DFT results

crystal, symmetry, method, remark, result
Ni₅P₂Sr, No. 71, DFT-r2SCAN, "metallic, and in good metals electrons carry most of the heat", B/G 1.97; vl 5.51 km/s; transverse sound velocity 3.03 km/s; average acoustic velocity 3.38 km/s; T_Debye 421 K; minimum lattice contribution to the thermal conductivity 1.1 W m-1 K-1
CuLa₂O₆Rh, No. 148, DFT-HSE06, -, size of the largest magnetic moment inside any copper atomic sphere 0.98 μ_B; size of the largest magnetic moment inside any rhodium atomic sphere 0.19 μ_B; size of the largest magnetic moment inside any oxygen atomic sphere 0.14 μ_B
Au₂CuGe, No. 123, DFT-r2SCAN, -, gold 5d density of states at the Fermi energy per eV per gold atom 0.085; copper 3d density of states at the Fermi energy per eV per copper atom 0.093; germanium 4s density of states at the Fermi energy per eV per germanium atom 0.069; germanium 4p density of states at the Fermi energy per eV per germanium atom 0.39
AgAuSn₄, No. 10, DFT-r2SCAN, -, product of resistivity and electron mean free path along the least favourable axis 12.2 ×10⁻¹⁶ Ω m²